Simulation summary

r2SCAN+U gives Na2CrSiO7C in P21/m, monoclinic a C–O nearest-neighbor distance of 1.24 Å, a Si–O nearest-neighbor distance of 1.63 Å, a Cr–O nearest-neighbor distance of 1.84 Å and a Na–O nearest-neighbor distance of 2.23 Å. r2SCAN+U gives V12Ag5O32 in Cm, monoclinic a V–O nearest-neighbor distance of 1.60 Å and an Ag–O nearest-neighbor distance of 2.19 Å. r2SCAN predicts that Co3TaB2 in Imma, orthorhombic has a magnitude of the B quadrupole coupling constant of 0.796 MHz and a highest zero-field quadrupole resonance frequency of the B nuclei of 0.453 MHz. r2SCAN gives Sn2RhNiBa in I-4m2, tetragonal an electric field gradient V_zz at Ba of -8.66 ×10²¹ V/m², a Ba quadrupolar asymmetry parameter η_Q of 0.00, a magnitude of the Ba quadrupole coupling constant of 49.4 MHz, a highest zero-field quadrupole resonance frequency of the Ba nuclei of 24.7 MHz, an electric field gradient V_zz at Ni of 0.11 ×10²¹ V/m² and a Ni quadrupolar asymmetry parameter η_Q of 0.00. r2SCAN gives AlPd6Mo in P4/mmm, tetragonal a ρλ figure of merit along the worst transport axis of 48.6 ×10⁻¹⁶ Ω m². r2SCAN predicts that PtNi2Co in Cm, monoclinic has a net magnetization of 0.91 T and a P(E_F) of -69 %. r2SCAN predicts that Sc2MgNb in Cmmm has an orbital-resolved DOS at E_F for Sc 3d (eV⁻¹ per Sc atom) of 0.96 and an orbital-resolved DOS at E_F for Nb 4d (eV⁻¹ per Nb atom) of 1.05. r2SCAN gives SnIr2Y6 in Immm, orthorhombic an unscreened free-carrier plasma energy ħω_p of 1.70 eV, an unscreened plasma energy (minimum over polarisation directions) of 1.41 eV, a lowest bulk plasmon energy of 13.14 eV, a solar energy absorption of an opaque layer of 47 %, a light transmittance τ_v of a 10 nm layer of 26 % and a spectral width of the hyperbolic regime of 0.00 eV. r2SCAN shifted to the HSE06 gap gives calcium thioaluminate (CaAl2S4) in Fddd, orthorhombic a refractive index n along [100] at λ = 589 nm of 2.24, a RI at 589 nm (along b) of 2.20 and a refractive index n_c at 589 nm of 2.16. r2SCAN gives YZnSn2 in P4/nmm an absorptive part of the interband relative permittivity at 3 eV of 18 and an absorptive part of the interband relative permittivity at 5 eV of 6.7. r2SCAN gives La2Cu3In5 in Ibam a plasma frequency ω_p of 4.07 eV, an RMS Fermi velocity of 5.80 ×10⁵ m/s, a ρ·λ of 18.5 ×10⁻¹⁶ Ω m², a minimum plasma frequency of 4.00 eV, a maximum plasma energy ħω_p of 4.11 eV and a resistivity scaling figure of merit ρλ for the best axis of 17.8 ×10⁻¹⁶ Ω m². r2SCAN+rVV10 shifted to the HSE06 gap gives Sn6GeF16 in C2/c, monoclinic a lowest photon energy with direct absorption coefficient α_dir ≥ 1 μm⁻¹ of 4.72 eV, a computed absorption edge offset above E_g of 0.02 eV, a lowest photon energy with direct absorption coefficient α_dir ≥ 10 μm⁻¹ of 5.33 eV, an optical absorption coefficient for vertical transitions at a wavelength of 589 nm of 0.00 per μm and a photovoltaic efficiency limit of a 0.5 μm film from direct optical transitions of 0.0 %. r2SCAN predicts that RuCo2Nb in P4/mmm, tetragonal has an electric field gradient V_zz at Nb of 0.86 ×10²¹ V/m², a Nb quadrupolar asymmetry parameter η_Q of 0.00, a magnitude of the Nb quadrupole coupling constant of 6.67 MHz, a highest zero-field quadrupole resonance frequency of the Nb nuclei of 1.11 MHz, an electric field gradient V_zz at Co of 1.66 ×10²¹ V/m² and a Co quadrupolar asymmetry parameter η_Q of 0.33. r2SCAN+rVV10 shifted to the HSE06 gap gives ordered TlI0.4Cl0.6 in C2/m, monoclinic a long-wavelength index of refraction of 2.22, a high-frequency relative permittivity of 4.95, a 589 nm refractive index of 2.36, a birefringence in the long-wavelength limit of 0.028, a Δn at 589 nm of 0.035 and a lowest photon energy with direct absorption coefficient α_dir ≥ 1 μm⁻¹ of 2.83 eV. r2SCAN+rVV10 predicts that barium diselenide (BaSe2) in C2/c, monoclinic has an E(VB) − E(VB−1) of 0.18 eV. r2SCAN predicts that Pd3LaGe in I4mm, tetragonal has a computed band gap of 0.0 eV. r2SCAN gives Ga2RhY8 in C2/m, monoclinic a V/N of 27 Å3/atom. r2SCAN+rVV10 gives FeOCl-type zirconium nitride chloride an elastic stiffness C11 of 191 GPa, an elastic stiffness C12 of 56.5 GPa, an elastic stiffness C13 of 14.0 GPa, an elastic stiffness C22 of 172 GPa, an elastic stiffness C23 of 15.6 GPa and an elastic stiffness C33 of 28.1 GPa. r2SCAN predicts that CaCu5-type Co5Th has an optical dielectric constant (real part, 633 nm) of -3.4 and an imaginary part of the dielectric function at 633 nm of 30. r2SCAN+rVV10 predicts that Sc3BiSb2 in C2/c has a density of states at the Fermi level with spin-orbit coupling of 0.16 per eV per atom. r2SCAN predicts that Co7Ir in Fm-3m has a mean Co Bader volume of 10.8 Å³ and a mean Ir Bader volume of 16.7 Å³. r2SCAN predicts that ZnV2Ti3 in P4/mmm, tetragonal has an electronic density of states at the Fermi level N(E_F) of 0.38 per eV per atom. r2SCAN+rVV10 predicts that NiNbCs2S4 in Fddd, orthorhombic has an average electron effective mass of 16.00 m_e. r2SCAN predicts that YClF2 in Cmcm, orthorhombic has a density of states effective mass for electrons of 1.1 m_e, an effective density of states for electrons at room temperature of 2.7e+19 cm^-3, a gap to the next-higher conduction band of 0.47 eV, a hole effective mass of 2.3 m_e, a density of states effective mass of holes of 8.2 m_e and a N_V (300 K) of 5.9e+20 cm^-3. r2SCAN gives BaPt2GeBi in P21/m, monoclinic (remark: metallic, and in good metals electrons carry most of the heat) a bulk modulus divided by modulus of rigidity of 3.32, a v_l of 3.30 km s⁻¹, a shear wave velocity of 1.53 km s⁻¹, a mean acoustic wave velocity of 1.72 km s⁻¹, a Debye temperature (Θ_D) of 179 K and a glass limit of κ_lat of 0.43 W m⁻¹ K⁻¹. r2SCAN gives In2Au7AgSb2 in C2/m, monoclinic an average Bader charge of Ag of 0.29 e, an average Bader charge of Au of -0.37 e, an average Bader charge of In of 0.76 e and an average Bader charge of Sb of 0.38 e. r2SCAN predicts that PtRhNiTi in Pmmm, orthorhombic has an electric field gradient V_zz at Ti of -0.99 ×10²¹ V/m², a Ti quadrupolar asymmetry parameter η_Q of 0.25, a magnitude of the Ti quadrupole coupling constant of 5.94 MHz, a highest zero-field quadrupole resonance frequency of the Ti nuclei of 1.26 MHz, an electric field gradient V_zz at Ni of -1.01 ×10²¹ V/m² and a Ni quadrupolar asymmetry parameter η_Q of 0.91. r2SCAN predicts that ZrMgSb in I4/mmm, tetragonal has an optical dielectric constant (real part, 633 nm) of 5.7 and an imaginary part of the dielectric function at 633 nm of 7.2. r2SCAN predicts that Zn8Fe4Hf in I4/mmm, tetragonal has a Fe–Zn nearest-neighbor distance of 2.49 Å and a Hf–Zn nearest-neighbor distance of 2.89 Å. r2SCAN gives AmCs3Sb2O6 in P-3m1, trigonal a magnitude of the O quadrupole coupling constant of 5.16 MHz and a highest zero-field quadrupole resonance frequency of the O nuclei of 1.55 MHz. r2SCAN gives ZnCuZr in P-6m2, hexagonal a reflectance at 450 nm of 55 %, a reflectance at 550 nm of 66 %, a reflectance at 633 nm of 67 % and a reflectance at 650 nm of 67 %. HSE06 gives Au5MgSb in P4/mmm, tetragonal a computed fundamental gap including spin–orbit effects of 0.00 eV.